Calculated properties

HfO₂ (polar orthorhombic, No. 29) doped with Sc on 6.25% of cation sites and H on 3.12% of anion sites, zero external stress, one special quasi-random Hf₃₀Sc₂O₆₂H₂ cell, domain-wall-free switching with interchange of the spacer and polar layers
functional: r2SCAN meta-GGA
remark: the same calculation in r2SCAN+rVV10 missed its lab check; another path to the same state is lower; real films switch at far lower fields
forward intrinsic coercive field (maximum-slope estimate from the switching path): 18.0 MV/cm
intrinsic coercive field from max. dE/dP along the path, backward switching: 16.9 MV/cm